At the DFT-r2SCAN level, hexagonal CuNiBaSi (space group P6̄m2) shows an ε_1 at 633 nm of -2.7 and an optical dielectric constant (imaginary part, 633 nm) of 9.7.
At the r²SCAN+U level, BaCuP2O7 (space group P-1) shows a closest P–O contact distance of 1.49 Å, a closest Cu–O contact distance of 1.95 Å and a closest Ba–O contact distance of 2.70 Å.
According to DFT-r2SCAN, rhombohedral TiBi₃Ag₃S₈ (space group R3̄m) has a density-of-states mass of conduction electrons of 6.4 m0, an electron effective density of states (Nc) at 300 K of 4.1e+20 per cm³, a ΔE to next CB of 0.02 eV, an effective mass of holes of 0.26 m0, a m_h* (DOS) of 0.68 m0 and an effective density of states in the valence band at 300 K of 1.4e+19 per cm³.
According to DFT-r2SCAN, tetragonal RuCuSr₂O₆ (space group I4/m) has a magnetization M of 0.00 μB/atom.
At the r²SCAN+U level, monoclinic MnBaF₅ (space group C2/c) shows an average Bader volume of Ba of 23.2 Å3, an average Bader volume of Mn of 7.7 Å3 and an average Bader volume of F of 13.9 Å3.
At the DFT-r2SCAN level, rhombohedral Nb₃LaSr₃O₁₂ (space group R3) shows an electronic band gap at the r2SCAN level without SOC of 3.72 eV.
According to GW (G₀W₀@r²SCAN), orthorhombic ScLuO₃ (space group Pnma) has a computed minimum direct band gap of 7.36 eV, a renormalisation factor Z at the valence-band maximum of 0.78, a QP renormalization factor Z_CBM of 0.80, a computed band-gap energy (incl. SOC) of 7.14 eV and a computed min. direct gap (incl. SOC) of 7.32 eV.
According to DFT-r2SCAN, Nb14WFe (space group Cmmm) has an atomic volume of 17.5 Å3/atom.